DFT results

1. TlY17Ir6O36 [P1], (001) surface: r²SCAN surface formation energy 1.2 J/m²
2. ordered ScSe₀.₇₅S₀.₂₅ [Cmmm], (201) face: r²SCAN surface formation energy 0.5 J/m²
3. WTiTlO₅F [Ima2], (211) face: r²SCAN (remark: perhaps lowered by a distortion) surface formation energy 0.8 J/m²
4. InPd₂Gd₂ [P4/mbm], (210) face: r²SCAN surface formation energy 1.3 J/m²
5. Th (thorium) [Fm3̄m], (311) face: r²SCAN surface formation energy 1.3 J/m²
6. MnNa₂Se₂ [Ibam], (211) face: r²SCAN surface formation energy 0.4 J/m²
7. Mg₂V₂O₇ (magnesium pyrovanadate) [P1̄], (1̄12) face: r²SCAN surface formation energy 0.7 J/m²
8. CuMg₃Ca [Pnma], (102) face: r²SCAN surface formation energy 0.8 J/m²